Simulation summary

At the r2SCAN+rVV10+SOC level, the Pd_{Au}^{0} defect in barium palladium gold boride (Ba2Pd6AuB) (R-3m, No. 166) (40-atom cell, μ_i = μ_i(pure element)) (remark: doubtful: it includes the strain energy of another functional's geometry) shows a defect formation energy of 0.7 eV.

At the r2SCAN meta-GGA level, CdSiN2 (Pna21, No. 33) shows a cell volume per atom of 12 Å³ per atom.

At the HISS level, hafnium molybdenum oxide (Hf2MoO6) (C2/m, No. 12) (remark: doubtful: the result may have an error that comes from the set-up or the analysis) shows a largest local spin magnetic moment μ_spin of 1.293 Bohr magnetons.

According to r2SCAN meta-GGA, the (10-11) surface of tantalum cobalt silicide (TaCo6Si6) (P6/mmm, No. 191) (d_slab = 10.9 Å) has a mean NN distance of 2.313 angstrom, a distance between the top and bottom atomic planes of the slab of 9.662 angstrom and a shortest interatomic distance of 2.227 angstrom.